Relaxed structures from a DFT study of these cases:
- C on O's site with added H near the interface of amorphous HfO2 on amorphous InGaZn4O7
- C on O's site near the interface of amorphous HfO2 on amorphous InGaZn4O7

They can include metastable forms and reference structures, such as a clean host or a free molecule. Learned potentials proposed many of the starting structures, and made any amorphous part.

A periodic cell (CGa11HHf40In11O156Zn44, net moment 1 μB), relaxed in r2SCAN:
264
Lattice="11 0 0 0 11 0 0 0 26.5684" pbc="T T T"
O 4.4 8.616 0.112
O 2.96 6.475 0.645
O 10.955 7.124 0.57
In 1.461 2.551 0.823
O 6.774 8.976 0.912
O 9.725 9.499 0.907
Zn 0.148 10.809 1.043
Zn 7.335 7.122 1.116
O 6.178 5.559 1.315
Zn 5.894 1.814 1.428
Zn 2.856 8.379 1.396
O 1.87 9.984 1.429
O 1.292 4.506 1.479
O 5.179 10.998 1.49
In 7.989 10.523 1.581
O 10.851 1.6 2.003
Zn 4.419 6.011 1.954
Zn 3.33 0.085 2.111
Zn 10.194 7.94 2.207
O 7.785 1.459 2.302
O 2.642 1.888 2.433
Zn 5.521 9.188 2.494
O 5.383 3.269 2.57
O 8.89 4.132 2.683
Zn 6.918 4.375 2.698
Ga 9.291 2.366 2.772
O 8.433 7.27 2.789
O 4.236 7.821 2.83
Zn 1.468 5.201 3.229
O 3.45 5.456 3.627
O 7.056 9.967 3.566
Zn 0.997 1.867 3.669
In 3.727 3.233 3.733
O 0.11 6.526 3.674
O 4.044 10.535 3.941
O 10.274 9.177 3.971
In 9.033 5.715 4.122
Zn 5.81 0.255 4.374
O 1.715 3.546 4.427
Zn 8.195 8.662 4.403
O 9.958 1.874 4.503
Ga 3.663 7.115 4.539
O 7.069 4.905 4.624
O 2.195 8.357 4.624
Zn 10.199 10.952 4.749
Ga 0.406 7.943 4.831
O 1.377 0.367 4.975
O 5.027 2.069 5.016
Ga 2.778 10.063 5.126
Zn 6.347 3.387 5.481
O 8.26 7.217 5.693
O 5.043 7.415 5.703
O 10.016 4.934 5.846
Zn 1.029 4.667 5.936
Zn 9.563 3.038 6.094
Zn 6.502 6.163 6.098
O 8.827 10.464 6.069
O 2.293 6.066 6.368
O 6.001 10.867 6.374
Ga 1.207 1.357 6.603
O 0.009 7.897 6.622
O 7.757 2.449 6.743
Zn 4.665 1.313 6.757
Zn 5.346 9.009 6.77
O 0.453 2.998 6.917
O 5.333 4.515 6.881
O 3.346 9.614 6.858
Ga 7.636 0.557 6.969
In 9.446 6.466 7.327
Zn 9.766 9.401 7.344
H 0.591 10.108 7.295
O 2.871 1.22 7.423
Zn 3.682 5.273 7.489
C 0.138 0.065 7.586
Zn 1.897 7.548 7.654
O 7.607 5.514 7.981
In 6.568 3.657 8.433
O 6.325 8.345 8.364
O 5.257 2.01 8.496
Ga 2.705 10.468 8.469
Zn 0.633 3.826 8.741
O 10.688 5.525 8.746
O 7.727 0.244 8.767
O 9.321 8.29 8.83
O 2.589 4.129 8.915
O 3.509 6.861 8.87
O 1.578 9.017 8.912
Zn 3.298 2.336 9.195
Ga 0.173 0.831 9.377
Zn 4.607 8.346 9.466
In 6.732 6.459 9.621
O 4.22 10.255 9.608
Zn 5.739 0.577 9.668
O 2.004 0.735 9.822
O 10.634 2.514 9.786
In 7.649 9.332 9.879
O 5.358 4.875 10.04
In 10.948 8.934 10.303
Zn 8.291 1.34 10.442
O 7.368 3.095 10.415
In 3.301 5.478 10.466
Ga 10.267 5.895 10.474
O 10.105 10.848 10.474
O 8.418 6.086 10.895
O 6.031 7.984 10.877
O 4.071 2.072 11.018
O 0.517 7.099 11.072
O 6.893 10.996 11.121
Zn 5.577 3.329 11.37
O 8.907 8.845 11.541
In 3.308 10.961 11.528
Zn 8.418 4.231 11.649
Zn 10.772 2.567 11.744
O 10.423 4.506 11.706
O 1.58 9.766 11.938
O 2.283 4.567 12.084
O 3.705 6.866 12.111
Zn 2.053 7.923 12.175
O 9.075 1.583 12.319
Zn 9.394 10.598 12.294
Zn 2.746 2.642 12.397
Zn 8.291 7.352 12.566
Ga 5.149 7.933 12.61
O 4.703 9.728 12.593
O 1.018 1.797 12.969
Zn 6.365 10.773 12.972
Zn 0.555 5.411 13.067
O 5.135 3.991 13.166
O 3.716 0.935 13.448
O 6.538 7.001 13.432
O 8.174 4.088 13.573
Zn 3.474 5.105 13.618
Zn 1.04 10.839 13.69
O 6.539 1.605 13.804
O 1.383 7.084 13.781
Ga 8.273 2.258 13.89
O 9.551 6.631 13.881
O 10.21 9.944 13.908
Zn 6.472 5.062 13.987
Zn 10.741 8.091 14.336
O 7.161 9.571 14.296
O 2.943 3.192 14.398
O 10.926 4.243 14.633
Zn 4.07 10.253 14.601
Hf 4.798 2.226 14.684
O 4.518 8.188 14.717
O 2.184 9.704 14.88
Hf 1.128 2.667 14.983
O 9.325 1.509 15.202
Hf 9.276 5.231 15.345
O 3.109 5.739 15.442
Hf 2.576 7.696 15.421
Hf 8.743 10.301 15.393
Hf 6.51 7.825 15.539
O 0.983 0.832 15.603
O 7.262 5.872 15.618
O 4.75 0.671 16.02
O 5.1 3.754 16.042
O 8.47 8.32 16.122
O 8.192 3.732 16.234
O 0.645 7.926 16.16
O 7.523 0.452 16.54
O 10.244 9.978 16.651
O 1.829 3.291 16.809
Hf 1.311 10.255 16.869
O 5.38 6.558 17.02
O 5.871 9.09 17.014
Hf 3.381 4.614 17.124
O 9.816 6.001 17.12
Hf 8.726 2.045 17.239
O 2.904 8.756 17.186
Hf 6.601 4.701 17.382
Hf 10.108 8.003 17.482
Hf 5.837 0.058 17.666
O 1.947 0.672 18.09
O 10.248 3.494 18.072
Hf 4.467 7.909 18.195
O 10.162 1.011 18.299
O 7.243 2.858 18.344
O 2.968 6.211 18.317
Hf 0.909 2.282 18.514
O 4.885 4.257 18.503
O 7.688 5.803 18.743
O 0.351 9.356 18.655
O 8.753 8.65 18.922
O 7.501 0.286 19
O 4.725 9.865 18.974
O 5.085 1.476 19.207
O 2.314 3.783 19.218
Hf 9.572 5.095 19.184
O 0.262 6.8 19.302
Hf 9.358 10.59 19.573
O 5.631 7.4 19.834
Hf 4.186 3.215 20.09
Hf 1.837 5.654 20.083
Hf 7.21 1.979 20.323
Hf 7.659 7.665 20.293
O 8.649 3.627 20.389
Hf 1.075 8.765 20.392
O 0.63 1.979 20.518
O 2.75 7.55 20.616
O 2.397 10.296 20.591
Hf 4.357 10.958 20.564
O 10.946 4.653 20.745
O 8.986 1.111 20.847
O 8.979 6.384 20.941
O 5.895 3.404 21.11
O 10.876 10.33 21.058
O 3.335 1.655 21.192
O 3.564 4.977 21.2
O 8.348 9.503 21.29
O 6.166 0.504 21.43
Hf 10.015 2.731 21.57
Hf 4.69 7.36 21.673
Hf 1.582 0.713 21.852
O 4.72 9.425 21.89
O 10.954 7.963 22.068
O 6.715 7.961 22.159
O 1.403 5.922 22.321
Hf 10.214 5.882 22.472
O 5.739 5.869 22.648
O 7.853 2.523 22.668
Hf 6.612 10.016 22.702
O 1.718 3.216 22.926
Hf 9.901 9.858 22.863
O 10.833 1.136 22.953
Hf 6.538 4.055 22.974
O 1.599 9.71 23.029
Hf 2.935 4.642 23.142
O 10.3 3.929 23.212
O 8.279 5.477 23.446
O 3.571 7.306 23.367
Hf 1.538 7.69 23.474
O 4.62 3.466 23.622
O 8.289 10.877 23.554
O 2.363 0.975 23.794
O 8.844 8.257 23.79
Hf 7.117 7.067 24.101
O 5.729 0.592 24.236
Hf 0.533 2.459 24.485
O 10.957 6.713 24.499
O 6.07 8.883 24.496
Hf 7.761 1.498 24.646
O 2.455 5.68 24.843
O 10.761 9.688 24.774
Hf 4.066 1.873 24.852
Zn 9.139 4.134 24.907
O 7.18 3.569 24.973
Hf 1.835 10.422 25.028
O 9.544 2.094 25.113
O 5.604 6.106 25.256
O 2.132 8.397 25.3
Hf 3.92 7.156 25.46
O 2.4 2.927 25.557
Hf 9.848 8.098 25.661
O 3.667 0.022 25.767
O 10.993 4.101 25.752
O 8.187 6.999 25.922
Hf 5.572 10.185 26.048
O 0.819 0.897 26.051
O 7.306 0.376 26.304
Zn 5.912 4.399 26.27
O 5.103 2.609 26.377
Hf 1.091 5.659 26.398

A periodic cell (CGa11HHf40In11O156Zn44, charge +3), relaxed in r2SCAN:
264
Lattice="11 0 0 0 11 0 0 0 26.5684" pbc="T T T"
O 4.358 8.501 0.166
O 10.933 7.054 0.538
In 1.559 2.444 0.786
O 2.826 6.422 0.786
O 9.732 9.446 0.9
O 6.745 8.891 0.973
Zn 0.188 10.722 1.028
Zn 7.354 7.051 1.086
O 6.235 5.474 1.313
Zn 5.918 1.701 1.383
O 1.18 4.372 1.392
Zn 2.843 8.348 1.462
O 5.145 10.899 1.543
In 7.986 10.443 1.571
O 1.83 9.91 1.705
Zn 4.525 5.998 1.938
O 10.929 1.495 1.969
Zn 3.344 0.021 2.218
Zn 10.262 7.948 2.152
O 7.818 1.345 2.334
O 2.64 1.856 2.503
O 5.477 3.163 2.553
O 8.961 3.972 2.566
Zn 5.511 9.128 2.576
Ga 9.362 2.207 2.733
Zn 7.003 4.264 2.659
Zn 1.762 5.607 2.66
O 8.546 7.135 2.739
O 4.247 7.721 2.896
O 3.485 5.279 3.513
O 0.271 6.502 3.546
O 7.072 9.88 3.611
Zn 1.015 1.612 3.661
In 3.852 3.12 3.761
In 9.271 5.528 3.914
O 10.265 9.139 4.025
O 4.084 10.594 4.079
Zn 8.237 8.492 4.188
Zn 5.926 0.222 4.474
O 10.059 1.741 4.471
O 7.302 4.921 4.57
Ga 3.699 6.962 4.602
O 2.252 8.332 4.65
Ga 0.454 7.922 4.763
O 2.014 3.054 4.949
O 5.254 2.062 5.031
Zn 10.201 10.831 5.029
Ga 2.793 10.02 5.184
O 1.333 0.249 5.266
Zn 6.571 3.394 5.426
Zn 1.205 4.796 5.543
O 10.262 4.772 5.672
O 5.155 7.427 5.663
O 8.364 7.351 5.758
O 2.635 5.979 5.978
Zn 6.622 6.174 5.99
Zn 9.719 2.878 6.082
Ga 1.692 1.806 6.319
O 0.291 7.485 6.52
O 9.036 10.515 6.526
O 6.163 10.917 6.507
Zn 5.286 9.048 6.743
O 7.895 2.498 6.786
O 5.441 4.513 6.753
Zn 5.007 1.506 6.862
O 3.335 9.498 6.917
Zn 8.291 8.829 7.095
Ga 7.76 0.657 7.206
O 0.291 2.52 7.189
In 9.698 6.259 7.213
Zn 2.1 7.595 7.222
O 3.141 1.384 7.358
Zn 3.794 5.23 7.375
O 7.704 5.608 7.793
H 0.222 0.128 8.249
O 6.564 8.644 8.18
C 1.043 10.383 8.319
In 6.711 3.883 8.378
Ga 2.978 10.797 8.385
O 3.339 6.886 8.543
O 0.712 9.201 8.502
O 5.479 2.197 8.612
O 9.042 7.816 8.632
Zn 0.661 3.588 8.79
O 2.612 4.197 8.787
O 10.689 5.275 8.787
O 7.927 0.427 9.044
Zn 3.607 2.599 9.245
In 7.058 6.857 9.389
O 4.312 10.115 9.506
Zn 4.248 8.2 9.598
O 5.508 5.291 9.883
O 2.609 1.038 10.018
Zn 9.133 1.628 10.033
In 10.03 9.006 9.954
In 6.726 9.905 9.958
O 10.97 2.344 10.116
O 7.713 3.208 10.24
In 3.113 5.626 10.292
Ga 10.275 6.013 10.391
Zn 6.185 1.961 10.476
O 10.415 10.906 10.614
O 0.205 7.534 10.811
O 5.91 8.076 10.76
Ga 0.999 0.822 10.907
O 8.435 6.246 10.893
O 4.4 2.808 11.061
O 6.082 0.307 11.349
O 3.428 7.507 11.298
O 8.393 9.266 11.329
Zn 5.435 4.364 11.521
In 3.897 10.972 11.521
Zn 8.383 4.417 11.647
O 10.462 4.767 11.744
Zn 1.717 8.3 11.854
O 1.862 10.253 11.868
Zn 10.663 2.907 12.018
O 2.452 4.801 12.117
Zn 9.293 10.759 12.283
O 9.061 1.726 12.36
Zn 2.909 2.787 12.36
Zn 8.206 7.609 12.397
Ga 4.934 7.878 12.526
O 1.143 1.806 12.602
Zn 0.736 5.489 13.046
O 4.813 9.666 13.047
Zn 6.416 10.931 13.234
O 3.931 1.147 13.309
O 5.229 4.26 13.381
O 6.546 7.275 13.374
O 1.241 7.31 13.459
O 8.187 4.264 13.563
Zn 1.165 10.935 13.689
O 10.317 10.091 13.796
Zn 3.518 5.223 13.906
O 9.258 6.87 13.924
O 6.635 1.756 14.007
Ga 8.329 2.444 13.955
O 4.019 7.134 13.99
Zn 6.551 5.398 14.078
Zn 10.623 8.186 14.209
O 7.561 9.782 14.25
O 2.931 3.269 14.345
O 10.928 4.352 14.546
Zn 3.96 10.578 14.621
Hf 4.867 2.416 14.733
O 2.28 9.711 14.814
Hf 1.188 2.837 15.129
O 9.479 1.693 15.237
Hf 2.432 7.613 15.205
Hf 9.274 5.37 15.321
Hf 6.976 8.125 15.376
O 1.196 0.912 15.458
Hf 9.081 10.55 15.464
O 2.632 5.678 15.717
O 7.263 6.109 15.74
O 0.532 7.763 15.93
O 4.76 0.773 15.999
O 4.999 3.813 16.149
O 8.14 3.859 16.18
O 8.699 8.541 16.191
O 7.651 0.489 16.583
O 5.857 9.038 16.74
O 10.555 10.044 16.669
Hf 1.546 10.284 16.844
O 1.799 3.318 16.897
O 2.99 8.649 16.931
O 9.775 6.027 17.147
O 5.068 6.29 17.089
Hf 8.738 2.213 17.252
Hf 3.332 4.786 17.384
Hf 6.522 4.756 17.417
Hf 10.34 7.961 17.542
Hf 5.86 0.076 17.624
O 1.951 0.742 18.078
O 10.215 3.532 18.073
Hf 4.435 7.846 18.098
O 10.071 1.025 18.319
O 7.198 2.863 18.319
O 0.823 9.107 18.502
Hf 0.839 2.289 18.57
O 4.887 4.251 18.642
O 2.947 6.358 18.656
O 7.626 5.862 18.761
O 4.702 9.862 18.815
O 8.914 8.624 18.952
O 7.359 0.203 19.051
O 5.071 1.464 19.179
Hf 9.516 5.146 19.221
O 2.259 3.844 19.253
O 0.167 6.704 19.293
Hf 9.209 10.617 19.598
O 5.57 7.443 19.821
Hf 4.13 3.202 20.157
Hf 7.118 1.972 20.321
Hf 1.713 5.606 20.289
Hf 7.628 7.667 20.27
O 8.585 3.6 20.38
Hf 1.062 8.781 20.422
O 0.545 1.956 20.524
Hf 4.334 10.915 20.491
O 2.374 10.293 20.583
O 10.852 4.633 20.795
O 8.878 1.098 20.879
O 8.877 6.355 20.989
O 10.786 10.275 20.965
O 3.304 1.605 21.143
O 2.533 7.489 21.055
O 5.843 3.36 21.161
O 3.467 4.864 21.344
O 8.25 9.49 21.268
O 6.083 0.495 21.446
Hf 9.924 2.719 21.59
Hf 4.668 7.28 21.693
O 4.686 9.37 21.815
Hf 1.552 0.723 21.858
O 10.914 7.847 22.032
O 6.674 7.913 22.167
O 1.308 5.716 22.46
Hf 10.087 5.88 22.576
O 7.811 2.479 22.711
O 5.735 5.812 22.663
Hf 6.542 9.971 22.682
O 1.569 2.954 22.845
Hf 9.891 9.774 22.841
O 1.428 9.641 22.942
O 10.775 1.012 22.976
Hf 6.468 3.987 23.029
O 10.206 3.86 23.245
Hf 2.782 4.381 23.241
Hf 1.601 7.598 23.34
O 8.209 5.388 23.525
O 3.644 7.303 23.451
O 4.55 3.356 23.636
O 8.246 10.76 23.569
O 2.494 0.785 23.71
O 8.88 8.098 23.715
Hf 7.056 7.023 24.101
O 5.68 0.521 24.254
Hf 0.371 2.367 24.507
O 10.978 6.659 24.495
O 6.07 8.848 24.519
Hf 7.705 1.387 24.64
O 10.693 9.673 24.778
Hf 4.049 1.729 24.851
Zn 9.012 4.05 24.943
O 2.466 5.572 24.893
Hf 1.79 10.331 24.929
O 7.084 3.445 25.022
O 9.465 1.977 25.187
O 2.099 8.335 25.223
O 5.561 6.037 25.291
O 2.299 2.879 25.405
Hf 3.855 7.053 25.5
Hf 9.85 8.038 25.618
O 10.858 4.046 25.711
O 3.603 10.91 25.817
O 8.164 6.994 25.9
O 0.847 0.812 26.03
Hf 5.511 10.079 26.094
O 7.202 0.335 26.35
Zn 5.827 4.299 26.296
Hf 0.98 5.563 26.298
O 4.945 2.541 26.434

A periodic cell (CGa11HHf40In11O156Zn44, charge +4, net moment 1 μB), relaxed in r2SCAN:
264
Lattice="11 0 0 0 11 0 0 0 26.5684" pbc="T T T"
O 4.35 8.503 0.18
O 10.943 7.058 0.553
In 1.424 2.451 0.844
O 2.835 6.427 0.784
O 9.711 9.418 0.903
O 6.71 8.889 1
Zn 0.155 10.7 1.023
Zn 7.344 7.063 1.103
O 6.209 5.499 1.337
Zn 5.944 1.693 1.432
O 1.141 4.4 1.466
Zn 2.83 8.334 1.485
O 5.122 10.924 1.518
O 1.824 9.909 1.643
In 7.979 10.413 1.604
O 10.854 1.464 1.992
Zn 4.479 5.985 1.963
Zn 3.315 0.031 2.195
Zn 10.254 7.931 2.18
O 7.774 1.333 2.345
O 2.578 1.841 2.518
O 5.39 3.192 2.492
O 8.908 3.973 2.602
Zn 5.468 9.131 2.59
Zn 6.942 4.269 2.686
O 8.519 7.14 2.745
Ga 9.305 2.211 2.773
Zn 1.683 5.58 2.79
O 4.21 7.715 2.92
O 3.445 5.273 3.543
O 0.212 6.532 3.607
O 7.039 9.874 3.62
Zn 0.969 1.574 3.68
In 3.798 3.105 3.76
In 9.207 5.546 3.957
O 10.238 9.141 4.034
O 4.054 10.572 4.05
Zn 8.21 8.493 4.205
Zn 5.888 0.204 4.492
O 10.015 1.741 4.495
O 7.237 4.91 4.577
Ga 3.659 6.952 4.626
O 2.222 8.324 4.698
Ga 0.412 7.945 4.835
O 5.213 2.057 5.002
O 1.981 3.025 4.965
Zn 10.138 10.826 5.03
Ga 2.776 10.023 5.189
O 1.288 0.223 5.259
Zn 6.534 3.378 5.449
Zn 1.163 4.722 5.614
O 10.221 4.778 5.696
O 8.363 7.312 5.741
O 5.119 7.398 5.684
O 2.562 5.961 6.002
Zn 6.584 6.15 6.02
Zn 9.663 2.882 6.109
Ga 1.629 1.769 6.325
O 8.934 10.483 6.482
O 6.098 10.927 6.513
O 0.25 7.622 6.629
Zn 5.284 9.033 6.739
Zn 4.939 1.526 6.841
O 7.847 2.481 6.788
O 5.385 4.467 6.759
O 3.359 9.537 6.915
Zn 8.267 8.789 7.11
Ga 7.701 0.64 7.216
O 0.265 2.562 7.182
In 9.676 6.251 7.234
Zn 2.083 7.568 7.242
O 3.068 1.302 7.344
Zn 3.756 5.21 7.381
O 7.654 5.57 7.773
H 0.136 0.117 7.957
O 6.536 8.623 8.181
In 6.665 3.859 8.39
C 0.274 10.121 8.43
Ga 3.091 10.757 8.415
O 3.34 6.883 8.538
O 5.429 2.166 8.605
O 8.966 7.734 8.643
O 1.46 9.749 8.617
Zn 0.654 3.613 8.804
O 2.61 4.186 8.805
O 10.689 5.294 8.795
O 7.903 0.43 9.052
Zn 3.572 2.577 9.274
In 7.047 6.818 9.397
O 4.396 10.092 9.549
Zn 4.269 8.174 9.605
In 9.991 9.075 9.84
O 2.591 0.953 9.929
O 5.47 5.249 9.902
Zn 9.156 1.61 10.048
In 6.723 9.876 9.974
O 10.994 2.363 10.111
O 7.699 3.195 10.239
In 3.135 5.624 10.302
Zn 6.212 1.905 10.44
Ga 10.267 6.062 10.393
O 0.188 7.609 10.726
O 10.398 10.976 10.699
O 5.92 8.036 10.776
Ga 1.014 0.824 10.908
O 8.423 6.221 10.91
O 4.389 2.712 11.077
O 3.418 7.515 11.293
O 8.409 9.259 11.295
O 6.107 0.291 11.376
Zn 5.43 4.279 11.526
In 3.92 10.99 11.542
Zn 8.404 4.396 11.651
O 10.491 4.793 11.732
Zn 1.691 8.331 11.794
O 1.89 10.281 11.884
Zn 10.676 2.921 12.007
O 2.491 4.794 12.13
Zn 9.274 10.757 12.298
O 9.068 1.753 12.38
Zn 2.915 2.788 12.392
Zn 8.188 7.614 12.374
Ga 4.924 7.872 12.531
O 1.164 1.825 12.596
Zn 0.771 5.486 13.035
O 4.825 9.661 13.061
O 3.942 1.14 13.343
Zn 6.426 10.931 13.257
O 5.252 4.232 13.393
O 1.235 7.326 13.41
O 6.539 7.271 13.381
O 8.216 4.276 13.579
Zn 1.169 10.953 13.691
O 10.327 10.102 13.793
Zn 3.553 5.218 13.919
O 9.214 6.906 13.949
O 6.657 1.75 14.046
Ga 8.345 2.456 13.97
O 4.005 7.131 13.989
Zn 6.578 5.393 14.064
Zn 10.622 8.191 14.16
O 7.591 9.774 14.242
O 2.95 3.275 14.373
O 10.946 4.378 14.556
Zn 3.958 10.556 14.625
Hf 4.884 2.404 14.751
O 2.264 9.707 14.824
Hf 1.202 2.861 15.147
Hf 2.401 7.604 15.181
O 9.497 1.694 15.254
Hf 9.297 5.395 15.334
Hf 6.997 8.113 15.362
O 1.226 0.934 15.464
Hf 9.099 10.547 15.459
O 2.658 5.68 15.726
O 7.269 6.102 15.754
O 0.489 7.654 15.886
O 4.759 0.754 16.014
O 5.019 3.803 16.17
O 8.173 3.869 16.198
O 8.698 8.556 16.224
O 7.667 0.479 16.589
O 10.608 10.019 16.61
O 5.857 9.027 16.72
Hf 1.579 10.311 16.845
O 1.793 3.339 16.928
O 2.976 8.632 16.921
O 5.082 6.271 17.105
Hf 8.762 2.206 17.245
O 9.767 6.019 17.197
Hf 3.355 4.782 17.383
Hf 6.537 4.751 17.419
Hf 10.346 7.967 17.512
Hf 5.874 0.042 17.601
O 1.972 0.763 18.098
O 10.214 3.519 18.113
Hf 4.432 7.84 18.079
O 10.085 1 18.324
O 7.208 2.84 18.311
O 0.819 9.122 18.468
Hf 0.852 2.295 18.593
O 2.952 6.351 18.65
O 4.902 4.231 18.66
O 7.625 5.856 18.8
O 4.704 9.847 18.805
O 8.939 8.607 18.974
O 7.359 0.169 19.051
O 5.077 1.455 19.196
Hf 9.519 5.138 19.244
O 2.273 3.825 19.297
O 0.198 6.738 19.334
Hf 9.21 10.604 19.603
O 5.576 7.439 19.811
Hf 4.137 3.184 20.16
Hf 7.113 1.95 20.274
Hf 1.73 5.613 20.284
Hf 7.64 7.638 20.266
O 8.566 3.59 20.403
Hf 1.045 8.747 20.375
O 2.372 10.262 20.546
Hf 4.335 10.887 20.484
O 0.562 1.964 20.56
O 10.86 4.628 20.801
O 8.863 1.086 20.885
O 8.881 6.337 21.034
O 2.537 7.516 21.044
O 10.803 10.27 20.971
O 3.307 1.57 21.168
O 5.852 3.307 21.187
O 3.559 4.968 21.286
O 8.269 9.47 21.287
O 6.092 0.465 21.438
Hf 9.914 2.702 21.608
Hf 4.681 7.244 21.662
Hf 1.551 0.666 21.826
O 4.665 9.344 21.837
O 10.917 7.866 22.041
O 6.67 7.903 22.16
O 1.326 5.75 22.445
Hf 10.131 5.869 22.594
O 5.802 5.784 22.652
Hf 6.531 9.956 22.681
O 7.878 2.468 22.785
Hf 9.884 9.719 22.823
O 1.48 9.672 22.947
O 10.813 1.065 22.965
O 1.744 3.113 22.981
Hf 6.502 3.953 23.019
O 10.288 3.856 23.244
Hf 2.941 4.567 23.223
Hf 1.612 7.634 23.316
O 3.616 7.092 23.416
O 8.238 5.307 23.616
O 8.259 10.704 23.593
O 2.408 0.855 23.745
O 4.606 3.375 23.669
O 8.902 8.024 23.695
Hf 7.068 7.003 24.091
O 5.705 0.507 24.247
Hf 0.517 2.37 24.485
O 0.024 6.643 24.51
O 6.043 8.804 24.519
Hf 7.74 1.319 24.665
Hf 4.026 1.729 24.807
O 10.712 9.616 24.755
Zn 9.085 3.966 24.91
O 2.523 5.496 24.988
Hf 1.788 10.332 24.952
O 7.095 3.386 25.075
O 9.501 2.017 25.16
O 2.167 8.333 25.178
O 5.577 6.025 25.283
Hf 3.863 7.045 25.516
O 2.411 2.765 25.604
Hf 9.857 8.006 25.629
O 10.963 3.984 25.737
O 3.624 10.913 25.773
O 8.148 7.011 25.911
O 0.8 0.782 26.027
Hf 5.517 10.061 26.097
Zn 5.889 4.364 26.314
Hf 1.016 5.56 26.348
O 7.246 0.27 26.35
O 5.166 2.542 26.365
